Simulation summary

hydrogen interstitial close to the amorphous La2O3/amorphous SiO2 interface, amorphous La2O3 layer, 1.8 Å away from interface 2, bonded to 1 oxygen when the charge is +1 and to 3 lanthanum when it is -1, Fermi level at the top of the valence band of amorphous La2O3, with respect to H2 molecules
functional: HISS
remark: one site in one model; the H stays a proton, with its electrons on the stack's own atoms; not converged with the cell's size; not checked against measurements
formation energy for a defect charge of 0: 1.07 eV

atomic Al adsorbed on Al/Ir-terminated IrAl(110) precovered with 3.9 Al per nm², 1.02 nm² cell
functional: rev-vdW-DF2
remark: this method missed its lab check on clean surfaces
formation energy relative to Al(s): -0.22 eV
weakening of adsorption relative to the clean surface (positive if weaker): 0.66 eV

COOH on the TMM-covered Ru(10-15) surface (2.2 TMM nm⁻²), 1.35 nm² cell, tmm: trimethylenemethane
functional: rev-vdW-DF2
remark: this method missed its lab check on clean surfaces; the layer rearranges into a lower form than its reference; the search may have missed a lower arrangement of the layer
ΔE_form with H2O, CH4 and H2 gases as the energy reference: 0.87 eV
weakening of adsorption relative to the clean surface (positive if weaker): 0.10 eV

adsorbed CH3CHCH2N(CH3)CH3 on Al-terminated Ni2Al3(10-11)
functional: optB88-vdW//rev-vdW-DF2
remark: the same calculation in rev-vdW-DF2 missed its lab check
ΔE_form with CH4, NH3 and H2 gases as the energy reference: 2.35 eV

adsorbate cyclo[CCHCHCHCHCH] on a Ti5Si3(0001) slab with Si and Ti both in the terminating layer
functional: rev-vdW-DF2
remark: this method missed its lab check; the program warned about an electronic state
formation energy with CH4(g) and H2(g) as reference states: 4.94 eV

O vacancy near the Al2O3/Ga-terminated GaAs(001) interface, 5.9 Å into the amorphous Al2O3 from interface 2, the lower cation-terminated (001) face of GaAs against Al2O3, at a site bonded to 3 Al, Fermi level at the VBM of GaAs, against O2 molecules
functional: HISS
remark: one site in one model; includes a wider rearrangement of the stack; a lower structure may be missing; not checked against measurements
formation energy for a defect charge of +2: 2.89 eV

BH2 adsorbed on Rh(111) precovered with 1.9 acac per nm², 1.57 nm² cell, acac: acetylacetonate
functional: r2SCAN+rVV10//rev-vdW-DF2
remark: the same calculation in rev-vdW-DF2 missed its lab check on clean surfaces; the slab's lower magnetic state isn't used
formation energy with BH3(g) and H2(g) as reference states: -2.45 eV

O vacancy near the interface of orthorhombic HfO2(100) on amorphous SiO2, 2.1 Å into the amorphous SiO2 from interface 2, at a site bonded to 2 Si, Fermi level at the VBM of orthorhombic HfO2, against O2 molecules
functional: DFT (r2SCAN)
remark: one site in one model; not converged with the cell's size; not checked against measurements
formation energy for a defect charge of +2: 3.86 eV